First-principles data

| compound | system | functional | remark | result |
|---|---|---|---|---|
| polar orthorhombic (Pca21) Hf0.5Zr0.5O2 with Al on 3.12% of the cation sites, Y on 3.12% of the cation sites and compensating vacancies on 1.56% of the O sites | stress-free, one quasi-random Hf15Zr15AlYO63 cell, single domain, axis 1 the long one and 3 along the polarization as counted from fluorite | r2SCAN | not checked against measurements | elastic constant C11 325 GPa; elastic constant C22 386 GPa; elastic constant C33 388 GPa; elastic constant C23 128 GPa; elastic constant C13 97 GPa; elastic constant C12 127 GPa |
| o-Hf0.5Zr0.5O2 (Pca2₁, polar) | ε_biax = +3%, (101) film, one Hf16Zr16O64 SQS, monodomain, axes: 1 long, 3 along P (P = 0 in fluorite) | LDA | not checked against measurements | elastic constant C11 315 GPa; elastic constant C22 394 GPa; elastic constant C33 375 GPa; elastic constant C23 116 GPa; elastic constant C13 89 GPa; elastic constant C12 99 GPa |
| Pca2₁ HfO2 with 9.38% Ce on the cation sites | zero external stress, one Hf29Ce3O64 SQS supercell, one domain, index 1 for the long axis and 3 for the polar axis, pointing along P relative to fluorite | r²SCAN+rVV10 | not checked against measurements | elastic constant C11 385 GPa; elastic constant C22 403 GPa; elastic constant C33 393 GPa; elastic constant C23 138 GPa; elastic constant C13 122 GPa; elastic constant C12 154 GPa |
| In-doped wurtzite Ga0.75Sc0.25N with In on 12.5% of cation sites | σ = 0, monodomain, single SQS configuration, Ga30Sc12In6N48 | PBEsol | not checked against measurements | elastic constant C11 269 GPa; elastic constant C12 131 GPa; elastic constant C13 113 GPa; elastic constant C33 241 GPa; elastic constant C44 70 GPa |
| Li-substituted wurtzite Zn0.67Mg0.33O, 4.17% on cation sites, with 2.08% of O sites vacant to compensate | σ = 0, monodomain, single SQS configuration, Zn30Mg16Li2O47 | PBEsol | not checked against measurements | elastic constant C11 182 GPa; elastic constant C12 106 GPa; elastic constant C13 94 GPa; elastic constant C33 169 GPa; elastic constant C44 39 GPa |
| Sc-doped wurtzite GaN with Sc on 41.7% of cation sites | (0001)-oriented film at +3% biaxial strain, single Ga28Sc20N48 special quasirandom structure, monodomain | r2SCAN | not checked against measurements | elastic constant C11 251 GPa; elastic constant C12 123 GPa; elastic constant C13 116 GPa; elastic constant C33 140 GPa; elastic constant C44 94 GPa |
| Pca2₁ ZrO2 with 6.25% Ce on the cation sites | ε_biax = +1%, (111) film, one Zr30Ce2O64 SQS, monodomain, axes: 1 long, 3 along P (P = 0 in fluorite) | LDA | not checked against measurements | elastic constant C11 364 GPa; elastic constant C22 383 GPa; elastic constant C33 369 GPa; elastic constant C23 131 GPa; elastic constant C13 119 GPa; elastic constant C12 149 GPa |
| wurtzite ZnO with Be on 33.3% of the cation sites | stress-free, one quasi-random Zn32Be16O48 cell, single domain | LDA | not checked against measurements | elastic constant C11 262 GPa; elastic constant C12 137 GPa; elastic constant C13 123 GPa; elastic constant C33 284 GPa; elastic constant C44 57 GPa |
| polar orthorhombic (Pca21) Hf0.5Zr0.5O2 with Yb on 6.25% of the cation sites and compensating vacancies on 1.56% of the O sites | zero external stress, one Hf15Zr15Yb2O63 SQS supercell, one domain, index 1 for the long axis and 3 for the polar axis, pointing along P relative to fluorite | HSE06 | not checked against measurements | elastic constant C11 353 GPa; elastic constant C22 398 GPa; elastic constant C33 397 GPa; elastic constant C23 130 GPa; elastic constant C13 106 GPa; elastic constant C12 139 GPa |
| Sc-doped wurtzite AlN with Sc on 12.5% of cation sites | σ = 0, monodomain, single SQS configuration, Al42Sc6N48 | PBEsol | - | elastic constant C11 340 GPa; elastic constant C12 141 GPa; elastic constant C13 120 GPa; elastic constant C33 282 GPa; elastic constant C44 103 GPa |
| wurtzite GaN with Zn on 16.7% of the cation sites and Ti on 16.7% of the cation sites | (0001) film at 0% biaxial strain, one quasi-random Ga32Zn8Ti8N48 cell, single domain | PBEsol | not checked against measurements | elastic constant C11 298 GPa; elastic constant C12 132 GPa; elastic constant C13 110 GPa; elastic constant C33 304 GPa; elastic constant C44 74 GPa |
| polar orthorhombic (Pca21) Hf0.5Zr0.5O2 with uncompensated vacancies on 1.56% of the O sites | (001) film at 0% biaxial strain, one quasi-random Hf16Zr16O63 cell, single domain, axis 1 the long one and 3 along the polarization as counted from fluorite | r²SCAN+rVV10 | not checked against measurements | elastic constant C11 392 GPa; elastic constant C22 396 GPa; elastic constant C33 373 GPa; elastic constant C23 126 GPa; elastic constant C13 115 GPa; elastic constant C12 154 GPa |
| cation-codoped polar orthorhombic ZrO2 containing Y (6.25% of cation sites) and Nb (6.25% of cation sites) | ε_biax = 0%, (001) film, one Zr28Y2Nb2O64 SQS, monodomain, axes: 1 long, 3 along P (P = 0 in fluorite) | r²SCAN+rVV10 | not checked against measurements | elastic constant C11 358 GPa; elastic constant C22 378 GPa; elastic constant C33 365 GPa; elastic constant C23 123 GPa; elastic constant C13 106 GPa; elastic constant C12 139 GPa |
| Gd,Ge-codoped polar orthorhombic (Pca2_1) HfO2 with Gd on 12.5% and Ge on 6.25% of the cation sites and compensating vacancies on 3.12% of the O sites | zero external stress, one Hf26Gd4Ge2O62 SQS supercell, one domain, index 1 for the long axis and 3 for the polar axis, pointing along P relative to fluorite | r²SCAN+rVV10 | not checked against measurements | elastic constant C11 334 GPa; elastic constant C22 365 GPa; elastic constant C33 365 GPa; elastic constant C23 125 GPa; elastic constant C13 110 GPa; elastic constant C12 138 GPa |
| La-substituted wurtzite AlN (8.33% of all cation sites) with substitution limited to every second c-plane cation layer | unstrained single-domain Al44La4N48 supercell | r²SCAN+rVV10 | not checked against measurements | elastic constant C11 339 GPa; elastic constant C12 134 GPa; elastic constant C13 103 GPa; elastic constant C33 362 GPa; elastic constant C44 94 GPa |
| Lu-doped wurtzite AlN with Lu on 8.33% of cation sites | (0001)-oriented film at 0% biaxial strain, single Al44Lu4N48 special quasirandom structure, monodomain | LDA | not checked against measurements | elastic constant C11 359 GPa; elastic constant C12 146 GPa; elastic constant C13 123 GPa; elastic constant C33 317 GPa; elastic constant C44 107 GPa |
| Ti-doped wurtzite ZnO with Ti on 4.17% of cation sites and charge-compensating vacancies on 4.17% of cation sites | σ = 0, monodomain, single SQS configuration, Zn44Ti2O48 | r2SCAN | not checked against measurements | elastic constant C11 181 GPa; elastic constant C12 107 GPa; elastic constant C13 94 GPa; elastic constant C33 183 GPa; elastic constant C44 35 GPa |
| Lu-doped wurtzite AlN with Lu on 33.3% of cation sites | (0001)-oriented film at -3% biaxial strain, single Al32Lu16N48 special quasirandom structure, monodomain | r²SCAN+rVV10 | not checked against measurements | elastic constant C11 304 GPa; elastic constant C12 155 GPa; elastic constant C13 135 GPa; elastic constant C33 294 GPa; elastic constant C44 64 GPa |
| Li-Ta co-doped wurtzite GaN with 8.33% Li and 8.33% Ta on the cation sites | σ = 0, monodomain, single SQS configuration, Ga40Li4Ta4N48 | r²SCAN+rVV10 | not checked against measurements | elastic constant C11 308 GPa; elastic constant C12 129 GPa; elastic constant C13 93 GPa; elastic constant C33 290 GPa; elastic constant C44 83 GPa |
| polar orthorhombic (Pca21) Hf0.5Zr0.5O2 with Sc on 6.25% of the cation sites and compensating vacancies on 1.56% of the O sites | ε_biax = -3%, (001) film, one Hf15Zr15Sc2O63 SQS, monodomain, axes: 1 long, 3 along P (P = 0 in fluorite) | r2SCAN | not checked against measurements | elastic constant C11 457 GPa; elastic constant C22 404 GPa; elastic constant C33 438 GPa; elastic constant C23 164 GPa; elastic constant C13 144 GPa; elastic constant C12 217 GPa |
| polar orthorhombic (Pca21) ZrO2 with S on 3.12% of the anion sites | stress-free, Zr32O62S2 cell, single domain, axis 1 the long one and 3 along the polarization as counted from fluorite | PBEsol | not checked against measurements | elastic constant C11 356 GPa; elastic constant C22 341 GPa; elastic constant C33 326 GPa; elastic constant C23 121 GPa; elastic constant C13 108 GPa; elastic constant C12 154 GPa |
| Zr-doped wurtzite AlN with Zr on 6.25% of cation sites and charge-compensating vacancies on 2.08% of cation sites | (0001)-oriented film at +2% biaxial strain, single Al44Zr3N48 special quasirandom structure, monodomain | r²SCAN+rVV10 | not checked against measurements | elastic constant C11 338 GPa; elastic constant C12 118 GPa; elastic constant C13 110 GPa; elastic constant C33 266 GPa; elastic constant C44 122 GPa |
| Sc-doped wurtzite GaN with Sc on 50% of cation sites | (0001)-oriented film at 0% biaxial strain, single Ga24Sc24N48 special quasirandom structure, monodomain | r2SCAN | not checked against measurements | elastic constant C11 264 GPa; elastic constant C12 145 GPa; elastic constant C13 127 GPa; elastic constant C33 157 GPa; elastic constant C44 81 GPa |
| polar o-phase of HfO2 (space group Pca2_1) doped with W at 6.25% of cation sites and charge-balanced by vacancies on 3.12% of cation sites | zero external stress, one Hf29W2O64 SQS supercell, one domain, index 1 for the long axis and 3 for the polar axis, pointing along P relative to fluorite | r2SCAN | not checked against measurements | elastic constant C11 285 GPa; elastic constant C22 358 GPa; elastic constant C33 354 GPa; elastic constant C23 107 GPa; elastic constant C13 71 GPa; elastic constant C12 102 GPa |
| In-doped wurtzite AlN with In on 33.3% of cation sites | (0001)-oriented film at 0% biaxial strain, single Al32In16N48 special quasirandom structure, monodomain | PBEsol | not checked against measurements | elastic constant C11 307 GPa; elastic constant C12 124 GPa; elastic constant C13 101 GPa; elastic constant C33 314 GPa; elastic constant C44 82 GPa |
| Sr-Si co-doped wurtzite AlN with 4.17% Sr and 4.17% Si on the cation sites | σ = 0, monodomain, single SQS configuration, Al44Sr2Si2N48 | PBEsol | not checked against measurements | elastic constant C11 345 GPa; elastic constant C12 131 GPa; elastic constant C13 107 GPa; elastic constant C33 334 GPa; elastic constant C44 101 GPa |
| Ca-Zr co-doped wurtzite GaN with 25% Ca and 25% Zr on the cation sites | σ = 0, monodomain, single SQS configuration, Ga24Ca12Zr12N48 | PBEsol | not checked against measurements | elastic constant C11 202 GPa; elastic constant C12 120 GPa; elastic constant C13 105 GPa; elastic constant C33 138 GPa; elastic constant C44 58 GPa |
| polar o-phase of ZrO2 (space group Pca2_1) doped with Mo at 6.25% of cation sites and charge-balanced by vacancies on 3.12% of cation sites | zero external stress, one Zr29Mo2O64 SQS supercell, one domain, index 1 for the long axis and 3 for the polar axis, pointing along P relative to fluorite | LDA | not checked against measurements | elastic constant C11 353 GPa; elastic constant C22 350 GPa; elastic constant C33 330 GPa; elastic constant C23 120 GPa; elastic constant C13 110 GPa; elastic constant C12 146 GPa |
| polar orthorhombic (Pca21) ZrO2 with Ta on 12.5% of the cation sites and N on 6.25% of the anion sites | zero external stress, one Zr28Ta4O60N4 SQS supercell, one domain, index 1 for the long axis and 3 for the polar axis, pointing along P relative to fluorite | HSE06 | not checked against measurements | elastic constant C11 353 GPa; elastic constant C22 413 GPa; elastic constant C33 414 GPa; elastic constant C23 136 GPa; elastic constant C13 101 GPa; elastic constant C12 130 GPa |
| Y,Ce-codoped polar orthorhombic (Pca2_1) ZrO2 with Y on 12.5% and Ce on 6.25% of the cation sites and compensating vacancies on 3.12% of the O sites | zero external stress, one Zr26Y4Ce2O62 SQS supercell, one domain, index 1 for the long axis and 3 for the polar axis, pointing along P relative to fluorite | PBEsol | not checked against measurements; the polar phase is strongly distorted | elastic constant C11 312 GPa; elastic constant C22 372 GPa; elastic constant C33 360 GPa; elastic constant C23 124 GPa; elastic constant C13 97 GPa; elastic constant C12 118 GPa |
| Hf0.5Zr0.5O2 in the polar orthorhombic Pca2_1 structure with Y replacing 6.25% of the cations and O vacancies on 1.56% (compensating) and 3.12% (uncompensated) of the O sites | zero external stress, one Hf15Zr15Y2O61 SQS supercell, one domain, index 1 for the long axis and 3 for the polar axis, pointing along P relative to fluorite | PBEsol | not checked against measurements | elastic constant C11 345 GPa; elastic constant C22 355 GPa; elastic constant C33 342 GPa; elastic constant C23 122 GPa; elastic constant C13 114 GPa; elastic constant C12 143 GPa |
| polar orthorhombic (Pca21) HfO2 with Y on 6.25% of the cation sites and F on 3.12% of the anion sites | zero external stress, one Hf30Y2O62F2 SQS supercell, one domain, index 1 for the long axis and 3 for the polar axis, pointing along P relative to fluorite | r²SCAN+rVV10 | not checked against measurements | elastic constant C11 393 GPa; elastic constant C22 404 GPa; elastic constant C33 395 GPa; elastic constant C23 133 GPa; elastic constant C13 116 GPa; elastic constant C12 153 GPa |